Simulation summary

r²SCAN+rVV10 gives a T-phase (P42/nmc) HfO2 (112) film with 8 layers of metal ions and vacuum on both sides (3 adsorbed HCl per face per 36 Å² surface unit cell, indices based on a 3.6 × 3.6 × 5.2 Å unit cell) (remark: not checked against measurements; it may have no barrier to the lower form; only metastable) a surface energy (mean of both faces, relative to the crystal and free HCl at 0 K) of -0.19 J/m2, an energy relative to the bulk monoclinic (P21/c) phase and free HCl at 0 K of 74.7 meV per cation, an energy change from the bare film (per HCl taken up, negative if favorable) of -1.721 eV and an energy above the lowest structure found for this film of 99 meV per cation.
PBEsol on r²SCAN+rVV10 geometries predicts that a free-standing (110) film of 8 cation layers cut from monoclinic (P21/c) Hf0.5Zr0.5O2 (Hf and Zr in alternate planes, at +3% biaxial strain, bare) (remark: not checked against measurements) has a surface energy (mean of both faces, relative to the equally strained crystal) of 1.36 J/m2, an energy relative to the bulk monoclinic (P21/c) phase without strain of 496.8 meV per cation, an energy of the equally strained crystal that it was cut from relative to the bulk monoclinic (P21/c) phase without strain of 66.4 meV per cation and a magnitude of the difference between its faces' vacuum levels of 0.01 eV.
r²SCAN+rVV10 predicts that a freestanding ZrO2 membrane with (001) faces and 6 cation layers, derived from the antipolar orthorhombic Pbca polymorph (5 adsorbed H2O per face per 53 Å² surface unit cell, indices based on a 10.1 × 5.3 × 5.1 Å unit cell) (remark: this method missed its lab check) has a surface energy (mean of both faces, relative to the crystal and free H2O at 0 K) of -0.38 J/m2 and an energy change from the bare film (per H2O taken up, negative if favorable) of -1.587 eV.